Calculated properties

NaLiTaNbO6 (space group C2, #5), +2% biaxial strain in the (100) plane, other dimensions held by DFT (PBE) → hole effective mass mh* harmonically averaged over directions 2.215 m_0, E_strain 4.648 meV atom⁻¹, average in-plane stress (σxx + σyy)/2 (tensile > 0) 3.037 GPa
Ga2AlN3 (space group P3m1, #156) by DFT (PBEsol) → c13 85.23 GPa, c33 406.9 GPa, c44 94.61 GPa
CrOI, two-dimensional crystal by DFT (PBEsol) (remark: not the ground state) → net magnetic moment μ 1.0 μB/atom
Mg4SSeTe2 (space group P-42m, #111), -1% biaxial strain in the (001) plane by DFT (PBEsol) → ε⊥ (normal to the (001) plane) 1.461 %